CH2C* → CHC* + H* on Rh(211)
functional: harmonic transition-state theory on RPBE//rev-vdW-DF2
log10 kf(200 °C) in s⁻¹: 10.4
log10 kf(300 °C) in s⁻¹: 10.8
log10 kf(400 °C) in s⁻¹: 11.1
log10 kb (s⁻¹ per site, unit coverages) at 300 °C: 6.1

the reaction MoF3* → MoF2* + F* on Mo(321)
functional: harmonic transition-state theory on r2SCAN+rVV10//rev-vdW-DF2
remark: the same calculation in rev-vdW-DF2 missed its lab check on barriers
log10 kf(200 °C) in s⁻¹: 11.8
log10 kf(300 °C) in s⁻¹: 12.0
log10 kf(400 °C) in s⁻¹: 12.2
log10 kb (s⁻¹ per site, unit coverages) at 300 °C: 5.5

the reaction RuCl(CO)3* → RuCl(CO)2* + CO* on Ru(0001)
functional: harmonic transition-state theory on rev-vdW-DF2
remark: this method missed its lab check on barriers; an earlier saddle may be higher
log10 kf(200 °C) in s⁻¹: 7.8
log10 kf(300 °C) in s⁻¹: 9.0
log10 kf(400 °C) in s⁻¹: 9.8
log10 kb (s⁻¹ per site, unit coverages) at 300 °C: 9.9

hydrogen transfer from CH3NCH* to the Sc/Si-terminated ScSi(010) surface (c < a < b axis convention) to give CH3NC* and H*
functional: harmonic transition-state theory on rev-vdW-DF2
remark: this method missed its lab check on barriers
log10 kf(200 °C) in s⁻¹: 5.8
log10 kf(300 °C) in s⁻¹: 7.1
log10 kf(400 °C) in s⁻¹: 8.0
log10 kb (s⁻¹ per site, unit coverages) at 300 °C: 6.1

reaction Ir(acac)(CO)2* + O* → Ir(acac)(CO)* + CO2* on Ir(211), acac: acetylacetonate
functional: harmonic transition-state theory on optB88-vdW//rev-vdW-DF2
remark: the same calculation in rev-vdW-DF2 missed its lab check on barriers; only an estimate, as no saddle converged
log10 of the forward rate constant in site⁻¹ s⁻¹ at 200 °C and unit coverages: -7.1
log10 of the forward rate constant in site⁻¹ s⁻¹ at 300 °C and unit coverages: -3.7
log10 of the forward rate constant in site⁻¹ s⁻¹ at 400 °C and unit coverages: -1.3
log10 kb (s⁻¹ per site, unit coverages) at 300 °C: 3.3

the reaction TiF4* → TiF3* + F* on Si-terminated C54-TiSi2(111) precovered with 17.6 Ti per nm², 1.36 nm² cell
functional: harmonic transition-state theory on r2SCAN+rVV10//rev-vdW-DF2
remark: the same calculation in rev-vdW-DF2 missed its lab check on clean surfaces' barriers; the program warned about an electronic state; the saddle has no imaginary mode on a rigid slab; may be too fast, as any rise to the separated fragments isn't counted
log10 kf(200 °C) in s⁻¹: 11.0
log10 kf(300 °C) in s⁻¹: 11.3
log10 kf(400 °C) in s⁻¹: 11.5

decomposition of adsorbed SiHOC(CH3)(CHC(CH3)(O)) to adsorbed SiOC(CH3)(CHC(CH3)(O)) and adsorbed H on the Ru/Si-terminated (110) face of RuSi in the CsCl structure
functional: harmonic transition-state theory on RPBE//rev-vdW-DF2
log10 kf(200 °C) in s⁻¹: 6.6
log10 kf(300 °C) in s⁻¹: 8.0
log10 kf(400 °C) in s⁻¹: 9.0
log10 kb (s⁻¹ per site, unit coverages) at 300 °C: 3.9

the reaction CH3N(CH3)CHO* + O* → CH3N(CH3)CO* + OH* on Cu(111)
functional: harmonic transition-state theory on optB88-vdW//rev-vdW-DF2
remark: the same calculation in rev-vdW-DF2 missed its lab check on barriers
log10 of the forward rate constant in site⁻¹ s⁻¹ at 200 °C and unit coverages: 5.7
log10 of the forward rate constant in site⁻¹ s⁻¹ at 300 °C and unit coverages: 7.0
log10 of the forward rate constant in site⁻¹ s⁻¹ at 400 °C and unit coverages: 7.8
log10 kb (s⁻¹ per site, unit coverages) at 300 °C: 5.6

reaction Co(tmeda)Cl2* → Co(CH3N(CH2)CH2CH2N(CH3)CH3)Cl2* + H* on Co/Si-terminated CoSi(100), tmeda: tetramethylethylenediamine
functional: harmonic transition-state theory on optB88-vdW//rev-vdW-DF2
remark: the same calculation in rev-vdW-DF2 missed its lab check on barriers; the barrier may be far too high, as the path may not begin at the reactant's lowest pose
log10 kf(200 °C) in s⁻¹: 1.9
log10 kf(300 °C) in s⁻¹: 4.1
log10 kf(400 °C) in s⁻¹: 5.6
log10 kb (s⁻¹ per site, unit coverages) at 300 °C: 7.5
log10 of the reactive sticking coefficient at 300 °C: 0.0

the reaction Ta(NH)F4* + H* → Ta(NH)F3* + HF* on N-terminated ε-TaN(10-11)
functional: harmonic transition-state theory on RPBE//rev-vdW-DF2
remark: only an estimate, as no saddle converged; a reactant or product has no intact minimum
log10 of the forward rate constant in site⁻¹ s⁻¹ at 200 °C and unit coverages: -14.1
log10 of the forward rate constant in site⁻¹ s⁻¹ at 300 °C and unit coverages: -9.2
log10 of the forward rate constant in site⁻¹ s⁻¹ at 400 °C and unit coverages: -5.7

reaction AlF* → Al* + F* on the Al/Ir-terminated IrAl(110) surface
functional: harmonic transition-state theory on r2SCAN+rVV10//rev-vdW-DF2
remark: the same calculation in rev-vdW-DF2 missed its lab check on barriers
log10 kf(200 °C) in s⁻¹: -7.7
log10 kf(300 °C) in s⁻¹: -4.2
log10 kf(400 °C) in s⁻¹: -1.8
log10 kb (s⁻¹ per site, unit coverages) at 300 °C: 11.7
log10 of the reactive sticking coefficient at 300 °C: 0.0

reaction NH2* + O* → NH* + OH* on Ni/Si-terminated NiSi(010) (axes b < a < c)
functional: harmonic transition-state theory on r2SCAN+rVV10//rev-vdW-DF2
remark: the same calculation in rev-vdW-DF2 missed its lab check on barriers
log10 of the forward rate constant in site⁻¹ s⁻¹ at 200 °C and unit coverages: 2.1
log10 of the forward rate constant in site⁻¹ s⁻¹ at 300 °C and unit coverages: 4.0
log10 of the forward rate constant in site⁻¹ s⁻¹ at 400 °C and unit coverages: 5.4
log10 kb (s⁻¹ per site, unit coverages) at 300 °C: 4.3

reaction Mo((CH3)3CN)2* → Mo((CH3)3CN)* + (CH3)3CN* on Si-terminated tetragonal MoSi2(112)
functional: harmonic transition-state theory on optB88-vdW//rev-vdW-DF2
remark: the same calculation in rev-vdW-DF2 missed its lab check on barriers; the saddle has no imaginary mode on a rigid slab; a much lower path may exist
log10 kf(200 °C) in s⁻¹: -0.7
log10 kf(300 °C) in s⁻¹: 1.5
log10 kf(400 °C) in s⁻¹: 3.1
log10 kb (s⁻¹ per site, unit coverages) at 300 °C: -0.1

the reaction SiCl2I2* → SiCl2I* + I* on Si-terminated Mo3Si(110)
functional: harmonic transition-state theory on optB88-vdW//rev-vdW-DF2
remark: the same calculation in rev-vdW-DF2 missed its lab check on barriers; the barrier may be too low, as DFT didn't follow the whole path; the saddle is mainly another motion than the bond's breaking
log10 kf(200 °C) in s⁻¹: 9.5
log10 kf(300 °C) in s⁻¹: 10.0
log10 kf(400 °C) in s⁻¹: 10.4
log10 kb (s⁻¹ per site, unit coverages) at 300 °C: 5.8
log10 of the reactive sticking coefficient at 300 °C: 0.0

breakdown of CH2C already adsorbed on nickel (111) into CH2* and adsorbed C
functional: harmonic transition-state theory on optB88-vdW//rev-vdW-DF2
remark: the same calculation in rev-vdW-DF2 missed its lab check on barriers
log10 kf(200 °C) in s⁻¹: -4.2
log10 kf(300 °C) in s⁻¹: -1.2
log10 kf(400 °C) in s⁻¹: 0.9
log10 kb (s⁻¹ per site, unit coverages) at 300 °C: 5.7

*Al(CH3)2Cl + *RuCl2(CO)3 → *Al(CH3)2Cl2 + *RuCl(CO)3 on Al-terminated RuAl(100)
functional: harmonic transition-state theory on optB88-vdW//rev-vdW-DF2
remark: the same calculation in rev-vdW-DF2 missed its lab check on barriers; close to its periodic image, so may depend on the cell's size; no saddle, as the path falls straight to the products
log10 of the forward rate constant in site⁻¹ s⁻¹ at 200 °C and unit coverages: 10.8
log10 of the forward rate constant in site⁻¹ s⁻¹ at 300 °C and unit coverages: 11.1
log10 of the forward rate constant in site⁻¹ s⁻¹ at 400 °C and unit coverages: 11.3
log10 kb (s⁻¹ per site, unit coverages) at 300 °C: 8.5

the reaction Al(C2H5)2* → Al(C2H5)* + C2H5* on Al-terminated θ-CuAl2(001)
functional: harmonic transition-state theory on rev-vdW-DF2
remark: this method missed its lab check on barriers
log10 kf(200 °C) in s⁻¹: 11.5
log10 kf(300 °C) in s⁻¹: 11.7
log10 kf(400 °C) in s⁻¹: 11.8
log10 kb (s⁻¹ per site, unit coverages) at 300 °C: 9.3

reaction Al(C2H5)(Cp)* → Al(C2H5)* + (Cp)* on Al/Rh-terminated RhAl(110)
functional: harmonic transition-state theory on rev-vdW-DF2
remark: this method missed its lab check on barriers
log10 kf(200 °C) in s⁻¹: 10.5
log10 kf(300 °C) in s⁻¹: 11.0
log10 kf(400 °C) in s⁻¹: 11.4
log10 kb (s⁻¹ per site, unit coverages) at 300 °C: 10.1

splitting of chemisorbed HCHO into adsorbed HCO and a hydrogen adatom on Al-terminated Al3Ti(110)
functional: harmonic transition-state theory on r2SCAN+rVV10//rev-vdW-DF2
remark: the same calculation in rev-vdW-DF2 missed its lab check on barriers
log10 kf(200 °C) in s⁻¹: 5.9
log10 kf(300 °C) in s⁻¹: 7.2
log10 kf(400 °C) in s⁻¹: 8.2
log10 kb (s⁻¹ per site, unit coverages) at 300 °C: 9.7
log10 of the reactive sticking coefficient at 300 °C: 0.0

conversion of the SiI2OC(CH3)(CHC(CH3)(O)) adsorbate to acetylacetonate and SiI2 adspecies at the Si-terminated (111) face of NiSi2, acac: acetylacetonate
functional: harmonic transition-state theory on rev-vdW-DF2
remark: this method missed its lab check on barriers; a reactant or product has no intact minimum; further bonds break past the saddle
log10 kf(200 °C) in s⁻¹: -0.1
log10 kf(300 °C) in s⁻¹: 2.5
log10 kf(400 °C) in s⁻¹: 4.2

AlHCl* → AlH* + Cl* on Co(0001)
functional: harmonic transition-state theory on optB88-vdW//rev-vdW-DF2
remark: the same calculation in rev-vdW-DF2 missed its lab check on barriers; the saddle is mainly another motion than the bond's breaking
log10 kf(200 °C) in s⁻¹: 12.1
log10 kf(300 °C) in s⁻¹: 12.1
log10 kf(400 °C) in s⁻¹: 12.1
log10 kb (s⁻¹ per site, unit coverages) at 300 °C: 10.6

splitting of chemisorbed SiF2CH3 into adsorbed SiFCH3 and a fluorine adatom on Si-terminated NbSi2(10-12)
functional: harmonic transition-state theory on RPBE//rev-vdW-DF2
log10 kf(200 °C) in s⁻¹: 7.0
log10 kf(300 °C) in s⁻¹: 8.0
log10 kf(400 °C) in s⁻¹: 8.7
log10 kb (s⁻¹ per site, unit coverages) at 300 °C: 10.9

elementary step SiH2I* → SiH2* + I* on the Si-terminated (011) surface of MnP-type RhSi (axes b < a < c)
functional: harmonic transition-state theory on optB88-vdW//rev-vdW-DF2
remark: the same calculation in rev-vdW-DF2 missed its lab check on barriers
log10 kf(200 °C) in s⁻¹: 12.0
log10 kf(300 °C) in s⁻¹: 12.1
log10 kf(400 °C) in s⁻¹: 12.2
log10 kb (s⁻¹ per site, unit coverages) at 300 °C: 10.9

the reaction H2O* + I* → HI* + OH* on Al-terminated Al3Ta(110)
functional: harmonic transition-state theory on rev-vdW-DF2
remark: this method missed its lab check on barriers; a lower minimum lies just before the saddle
log10 of the forward rate constant in site⁻¹ s⁻¹ at 200 °C and unit coverages: 6.9
log10 of the forward rate constant in site⁻¹ s⁻¹ at 300 °C and unit coverages: 7.7
log10 of the forward rate constant in site⁻¹ s⁻¹ at 400 °C and unit coverages: 8.2